First-principles data

Zn₂Co₃Hf (P4/mmm) was studied in DFT-PBEsol, where its min. optical phonon freq. at Γ (imag. as negative) equals 99.35 cm⁻¹.

Within DFT (r2SCAN), ordered In₀.₂₅Al₀.₇₅P (Amm2) (pressure: 1.5 GPa) is found to have a min. optical phonon freq. at Γ (imag. as negative) of 71.12 cm⁻¹, a lattice thermal conductivity (κ_xx + κ_yy + κ_zz)/3 at 300 K of 38.13 W m-1 K-1 and a mean κ_lat of the monoisotopic crystal at T = 300 K of 38.22 W m-1 K-1.

Within DFT (r2SCAN), PbVO₂ (R3̄m) (uniaxially strained by +3% along [11̄00], zero transverse strain) is found to have a min. optical phonon freq. at Γ (imag. as negative) of 35.56 cm⁻¹.

Within hybrid DFT (HSE06), TiZrIn (P63/mmc) is found to have a min. optical phonon freq. at Γ (imag. as negative) of 86.25 cm⁻¹.

NS (P2₁/c) (pressure: 6 GPa) was studied in PBEsol+D4 (remark: doubtful: a label or description may not fit the structure that was computed), where its min. optical phonon freq. at Γ (imag. as negative) equals 134.1 cm⁻¹.

Within DFT (r2SCAN), Si2CSn (Fmm2) (+3% biaxial strain in the (010) plane, other dimensions held) is found to have a min. optical phonon freq. at Γ (imag. as negative) of 145.6 cm⁻¹.

ordered Zn₀.₅Cd₀.₅SnPAs (C2) (under uniaxial strain of +1% in the [001] direction) was studied in PET-MAD-S 1.6 (machine-learned potential), where its min. optical phonon freq. at Γ (imag. as negative) equals 64.45 cm⁻¹.

Within hybrid DFT (HSE06), Si₇C (Pmm2) is found to have a min. optical phonon freq. at Γ (imag. as negative) of 133.2 cm⁻¹.